{"formula": "B₅GaN₆", "sg": "P-62m", "case": "-2.4% biaxial strain in the (11-20) plane, other dimensions held", "xc": "r2SCAN+D3(BJ)", "average nearest-neighbor distance [Å]": 1.464, "distance from gallium to the closest atom in its first coordination shell [Å]": 1.736, "maximum first-shell Ga–neighbour separation r_max [Å]": 1.737}
{"formula": "FePd", "sg": "P63/mmc", "case": "+5.4% shear strain between [1-100] and [0001]", "xc": "PBEsol", "average nearest-neighbor distance [Å]": 2.586, "distance from palladium to the closest atom in its first coordination shell [Å]": 2.580, "maximum first-shell Pd–neighbour separation r_max [Å]": 2.717}
{"formula": "zinc indium oxide (Zn₂In₂O₅)", "sg": "P6₃/mmc", "case": "+3% biaxial strain in the (0001) plane, other dimensions held", "xc": "PBEsol", "average nearest-neighbor distance [Å]": 2.056, "distance from oxygen to the closest atom in its first coordination shell [Å]": 1.981, "maximum first-shell O–neighbour separation r_max [Å]": 2.185}
{"formula": "pyrochlore Y2Hf2O7", "sg": "Fd-3m", "case": "+2% uniaxial strain along [001], other dimensions held", "xc": "r²SCAN", "average nearest-neighbor distance [Å]": 2.124, "distance from oxygen to the closest atom in its first coordination shell [Å]": 2.065, "maximum first-shell O–neighbour separation r_max [Å]": 2.275}